Simulation summary

1. TlScSe2 (R-3m): DFT-r2SCAN (remark: doubtful) mean electron effective mass 0.89 electron masses
2. MgGaAlO4 (Imma), -0.8% uniaxial strain along [100]: PBE+D4 mean electron effective mass 0.33 electron masses